First-principles data

Calculations on the reaction SiH2I2* → SiH2I* + I* on Si-terminated PtSi(011) (axes b < a < c) precovered with 6.3 Cl per nm² (1.58 nm² cell) with rev-vdW-DF2 (remark: this method missed its lab check on clean surfaces' barriers; the surface itself rearranges; the barrier may be too high, as the path starts above the reactants' lowest state; the layer rearranges into a higher form than its reference, and a lower one may exist) yield an intrinsic activation energy of the surface step, from the adsorbed reactant of 1.41 eV and a reverse reaction barrier with respect to separately adsorbed products of 1.13 eV.
Calculations on the reaction CNH* → NH* + C* on Mo(321) with rev-vdW-DF2 (remark: this method missed its lab check) yield an intrinsic activation energy of the surface step, from the adsorbed reactant of 0.77 eV.
With r2SCAN+rVV10//rev-vdW-DF2, we obtain for the reaction Ru(PhEt)(chd)* → Ru(cyclo[CH2CHCHCHCHCH])(PhEt)* + H* on Ru(0001) precovered with 10.1 H per nm² (1.59 nm² cell, PhEt: ethylbenzene, chd: 1,3-cyclohexadiene) (remark: the same calculation in rev-vdW-DF2 missed its lab check on clean surfaces' barriers; the search may have missed a lower arrangement of the layer) an intrinsic activation energy of the surface step, from the adsorbed reactant of 1.35 eV and a transition-state energy relative to that on the clean surface, both referenced to the gas phase of 0.38 eV.
Calculations on BHCl* → BH* + Cl* on Co(0001) with optB88-vdW//rev-vdW-DF2 (remark: the same calculation in rev-vdW-DF2 missed its lab check) yield an intrinsic activation energy of the surface step, from the adsorbed reactant of 0.43 eV.
With r2SCAN+rVV10//rev-vdW-DF2, we obtain for CH<sub>2</sub>CHO* → CHCHO* + H* on Cu(111) (remark: the same calculation in rev-vdW-DF2 missed its lab check) an intrinsic activation energy of the surface step, from the adsorbed reactant of 1.07 eV.
With rev-vdW-DF2, we obtain for cyclo[C(CHCH)CCHCHCH]* + * → cyclo[C(CHC)CCHCHCH]* + H* over Rh(211) (remark: this method missed its lab check) an intrinsic activation energy of the surface step, from the adsorbed reactant of 0.60 eV.
Calculations on CH<sub>3</sub>CH(ads) → CH<sub>3</sub>C(ads) + H(ads) on Si-terminated NbSi<sub>2</sub>(10-12) with RPBE//rev-vdW-DF2 yield an intrinsic activation energy of the surface step, from the adsorbed reactant of 0.57 eV.
Calculations on the reaction TiHNF* → TiHF* + N* on N/Ti-terminated TiN(100) with r2SCAN+rVV10//rev-vdW-DF2 (remark: the same calculation in rev-vdW-DF2 missed its lab check) yield an intrinsic activation energy of the surface step, from the adsorbed reactant of 3.07 eV.
Calculations on cleavage of hydrogen from surface-bound AlHI<sub>2</sub>, with AlI<sub>2</sub> and H both staying adsorbed, on θ-CuAl<sub>2</sub>(001) terminated by aluminum with rev-vdW-DF2 (remark: this method missed its lab check) yield an intrinsic activation energy of the surface step, from the adsorbed reactant of 0.50 eV and a saddle-point energy with respect to the gaseous reactant of -1.53 eV.
Calculations on the elementary step CO* -> C* + O* on the Ir(211) surface with r2SCAN+rVV10//rev-vdW-DF2 (remark: the same calculation in rev-vdW-DF2 missed its lab check) yield an intrinsic activation energy of the surface step, from the adsorbed reactant of 2.10 eV and a saddle-point energy with respect to the gaseous reactant of -0.62 eV.
With RPBE//rev-vdW-DF2, we obtain for the reaction CH3CH(CH2)CH3* → CH3C(CH2)CH3* + H* on Al-terminated Al3Ti(110) an intrinsic activation energy of the surface step, from the adsorbed reactant of 1.07 eV.
With optB88-vdW//rev-vdW-DF2, we obtain for Co/Si-terminated CoSi(100): SiCl<sub>3</sub>OC(CH<sub>3</sub>)(CHC(CH<sub>3</sub>)(O))* -> SiCl<sub>2</sub>OC(CH<sub>3</sub>)(CHC(CH<sub>3</sub>)(O))* + Cl* (remark: the same calculation in rev-vdW-DF2 missed its lab check; a lower, chelated state may have been missed) an intrinsic activation energy of the surface step, from the adsorbed reactant of 0.70 eV.
With rev-vdW-DF2, we obtain for the dissociation of adsorbed CHCHCHCCH into adsorbed CHCCH and C<sub>2</sub>H<sub>2</sub> on the Si-terminated TaSi<sub>2</sub>(10-12) surface (remark: this method missed its lab check) an intrinsic activation energy of the surface step, from the adsorbed reactant of 0.94 eV.
With rev-vdW-DF2, we obtain for AlH(CH<sub>3</sub>)Cl(ads) → AlH(CH<sub>3</sub>)(ads) + Cl(ads) on Al-terminated Al<sub>3</sub>Ta(110) (remark: this method missed its lab check; the top lies below the separated reactants or products) an intrinsic activation energy of the surface step, from the adsorbed reactant of 0.39 eV and a saddle-point energy with respect to the gaseous reactant of -1.61 eV.
With optB88-vdW//rev-vdW-DF2, we obtain for the reaction TaNF* → TaN* + F* on N-terminated ε-TaN(10-11) (remark: the same calculation in rev-vdW-DF2 missed its lab check) an intrinsic activation energy of the surface step, from the adsorbed reactant of 0.87 eV.
Calculations on AlH(CH<sub>3</sub>)F* → AlH(CH<sub>3</sub>)* + F* on Al/Ir-terminated IrAl(110) with RPBE//rev-vdW-DF2 (remark: a bond is so stretched that an adsorbate may be little more than its pieces; the saddle has no imaginary mode on a rigid slab) yield an intrinsic activation energy of the surface step, from the adsorbed reactant of 1.14 eV.
Calculations on the reaction cyclo[C(CH2CH3)(SiCl)CHCHCHCH]* → cyclo[C(CH2CH3)(Si)CHCHCHCH]* + Cl* on Ni-terminated δ-Ni2Si(100) (axes b < a < c) with optB88-vdW//rev-vdW-DF2 (remark: the same calculation in rev-vdW-DF2 missed its lab check) yield an intrinsic activation energy of the surface step, from the adsorbed reactant of 0.44 eV.
With r2SCAN+rVV10//rev-vdW-DF2, we obtain for the elementary step *CHCCHCC → *CCCHCC + *H over Sc/Si-terminated ScSi(010) (lattice parameters ordered c < a < b) (remark: the same calculation in rev-vdW-DF2 missed its lab check) an intrinsic activation energy of the surface step, from the adsorbed reactant of 0.99 eV.
With rev-vdW-DF2, we obtain for CH<sub>3</sub>O(ad) → CH<sub>3</sub>(ad) + O(ad) on β-Mo<sub>2</sub>N(001) (Mo/N-terminated) (remark: this method missed its lab check) an intrinsic activation energy of the surface step, from the adsorbed reactant of 1.31 eV.
Calculations on CNC(CH2)NC(a) → CNCNC(a) + CH2(a) on the nickel (111) surface with optB88-vdW//rev-vdW-DF2 (remark: the same calculation in rev-vdW-DF2 missed its lab check) yield an intrinsic activation energy of the surface step, from the adsorbed reactant of 2.00 eV.
Calculations on HCO(ads) → CH(ads) + O(ads) on tetragonal MoSi<sub>2</sub>(110) (Mo/Si termination) with RPBE//rev-vdW-DF2 yield an intrinsic activation energy of the surface step, from the adsorbed reactant of 0.48 eV.
Calculations on the elementary step CH<sub>3</sub>NH<sub>2</sub>* → CH<sub>3</sub>NH* + H* on the Si-terminated (210) surface of TiSi (cell with b < c < a) with RPBE//rev-vdW-DF2 yield an intrinsic activation energy of the surface step, from the adsorbed reactant of 1.29 eV and a saddle-point energy with respect to the gaseous reactant of 0.50 eV.
With rev-vdW-DF2, we obtain for the reaction CNH* → CN* + H* on Al/Ni-terminated NiAl(110) precovered with 6.4 CN per nm² (0.94 nm² cell) (remark: this method missed its lab check on clean surfaces' barriers; the layer rearranges into a higher form than its reference, and a lower one may exist) an intrinsic activation energy of the surface step, from the adsorbed reactant of 1.55 eV, a reverse reaction barrier with respect to separately adsorbed products of 1.23 eV and a transition-state energy relative to that on the clean surface, both referenced to the gas phase of 1.27 eV.
Calculations on CH<sub>2</sub>NH<sub>2</sub>(ads) → CHNH<sub>2</sub>(ads) + H(ads) on Si-terminated RhSi(011) (MnP type, axes b < a < c) with RPBE//rev-vdW-DF2 yield an intrinsic activation energy of the surface step, from the adsorbed reactant of 0.79 eV.
Calculations on acac ligand loss from Al(acac)I* to form AlI* + acac* on the Al/Rh-terminated (110) surface of RhAl (acac: acetylacetonate) with r2SCAN+rVV10//rev-vdW-DF2 (remark: the same calculation in rev-vdW-DF2 missed its lab check; a pose with a barely broken bond is lower) yield an intrinsic activation energy of the surface step, from the adsorbed reactant of 1.93 eV.
With optB88-vdW//rev-vdW-DF2, we obtain for CHNH* → CNH* + H* on Al/Sc-terminated Al<sub>3</sub>Sc(111) (remark: the same calculation in rev-vdW-DF2 missed its lab check) an intrinsic activation energy of the surface step, from the adsorbed reactant of 1.61 eV.
Calculations on the reaction CH2C(CH)O* → CH2CCH* + O* on Si-terminated NiSi2(111) with r2SCAN+rVV10//rev-vdW-DF2 (remark: the same calculation in rev-vdW-DF2 missed its lab check) yield an intrinsic activation energy of the surface step, from the adsorbed reactant of 1.26 eV.
With r2SCAN+rVV10//rev-vdW-DF2, we obtain for CHCHCC* → CCHCC* + H* on Al/Co-terminated CoAl(110) (remark: the same calculation in rev-vdW-DF2 missed its lab check; the slab's lower magnetic state isn't used) an intrinsic activation energy of the surface step, from the adsorbed reactant of 0.56 eV.
Calculations on the decomposition of adsorbed SiIN(C(CH<sub>3</sub>)(NCH<sub>3</sub>))(CH<sub>3</sub>) to adsorbed N,N'-dimethylacetamidinate and adsorbed SiI over Si-terminated CoSi<sub>2</sub>(111) (Me-amd: N,N'-dimethylacetamidinate) with optB88-vdW//rev-vdW-DF2 (remark: the same calculation in rev-vdW-DF2 missed its lab check) yield an intrinsic activation energy of the surface step, from the adsorbed reactant of 1.07 eV.
Calculations on the reaction Ru(acac)2(CO)2* → Ru(CH3C(O)CC(CH3)O)(acac)(CO)2* + H* on Al-terminated RuAl(100) precovered with 1.9 acac per nm² (1.61 nm² cell, acac: acetylacetonate) with rev-vdW-DF2 (remark: this method missed its lab check on clean surfaces' barriers; the barrier may be too high, as the path starts above the reactants' lowest state) yield an intrinsic activation energy of the surface step, from the adsorbed reactant of 0.89 eV.
With RPBE//rev-vdW-DF2, we obtain for SiH<sub>3</sub>CH<sub>3</sub>(ads) → SiH<sub>2</sub>CH<sub>3</sub>(ads) + H(ads) on Si-terminated Mo<sub>3</sub>Si(110) an intrinsic activation energy of the surface step, from the adsorbed reactant of 0.31 eV and a saddle-point energy with respect to the gaseous reactant of -0.44 eV.
Calculations on the reaction cyclo[C(CH2CH3)CH2CH2CHCH]* → EtCpH* + H* on Ni/Si-terminated NiSi(010) (axes b < a < c) (EtCpH: 1-ethylcyclopentadiene) with rev-vdW-DF2 (remark: this method missed its lab check) yield an intrinsic activation energy of the surface step, from the adsorbed reactant of 0.43 eV.